* wurtzite GaN (P63mc), Ca on Ga's site next to interstitial Ga, charge 0, atom: Ca with 4 N at 2.21 to 2.26 Å, part of the defect: r2SCAN ΔSCF (remark: such values missed their lab check, which had only other elements) core-level Ca 2p binding-energy shift (relative to Ca on Ga's site at charge -1) 0.71 eV, initial-state part of the Ca 2p shift (relative to Ca on Ga's site at charge -1) 0.75 eV, final-state (screening) part of the Ca 2p shift (relative to Ca on Ga's site at charge -1) -0.04 eV
* m-HfO2, vacancy–calcium complex (V(O)–Ca(Hf)), charge 0, on the O site with 3 Hf at 2.04 to 2.14 Å, atom: Ca with 6 O at 2.19 to 2.34 Å, part of the defect: r2SCAN ΔSCF (remark: such values missed their lab check, which had only other elements) core-level Ca 2p binding-energy shift (relative to Ca on Hf's site at charge -2) 0.99 eV, initial-state part of the Ca 2p shift (relative to Ca on Hf's site at charge -2) 1.04 eV, final-state (screening) part of the Ca 2p shift (relative to Ca on Hf's site at charge -2) -0.05 eV
* fluorite CaF2, vacancy–sodium complex (V(F)–Na(Ca)), charge 0, atom: Ca with 7 F at 2.27 to 2.33 Å, 2.5 Å from the defect: HSE06 ΔSCF on r2SCAN geometries (remark: such values missed their lab check, which had only other elements) core-level Ca 2p binding-energy shift (relative to the perfect crystal) 0.00 eV
* monoclinic ZrO2 (P21/c), Ca on Zr's site next to a vacancy of O, charge 0, on the O site with 3 Zr at 2.05 to 2.16 Å, atom: Ca with 6 O at 2.20 to 2.34 Å, part of the defect: PBEsol ΔSCF on r2SCAN geometries (remark: such values missed their lab check, which had only other elements) core-level Ca 2p binding-energy shift (relative to Ca on Zr's site at charge -2) 0.85 eV